crystal & space group & case & functional & remark & formation energy [eV] \\
\hline
CuSr$_2$P$_2$O$_8$ & C2/m & neutral oxygen interstitial, 26-atom cell, chemical potentials of the pure elements & r2SCAN+D3(BJ) & not the ground state; doubtful: it includes the strain energy of another functional's geometry & 1.7 \\
ZrNb4CrC6 & P2/m & neutral C interstitial, 24-atom cell, from the pure elements & r2SCAN+rVV10 & not the ground state; doubtful: it includes the strain energy of another functional's geometry & 3.0 \\
RbMg4Sb3 & R-3m & neutral Rb vacancy, 32-atom cell, from the pure elements & r²SCAN & - & 2.7 \\
W$_4$Nb$_3$ & R3 & neutral antisite tungsten on the niobium sublattice, 35-site supercell, μ_Nb at the Nb-rich limit & r²SCAN & - & 0.0 \\
AlIn$_2$As$_3$ & P2$_1$ & neutral arsenic interstitial, 48-atom cell, chemical potentials of the pure elements & HSE06 & doubtful: it includes the strain energy of another functional's geometry & 3.4 \\
NiNbHfSi$_2$ & C2/m & neutral hafnium vacancy defect, 30-atom cell, chemical potentials of the pure elements & PET-OMat-S (machine-learned potential) & - & 3.4 \\
AlZr$_2$N & R$\bar{3}$m & neutral zirconium vacancy defect, 52-atom cell, chemical potentials of the pure elements & PBEsol & doubtful & 3.3 \\
Cs2PtCl2Br2 & Pmm2 & neutral Br vacancy, 28-atom cell, from the pure elements & PBEsol & - & 2.7 \\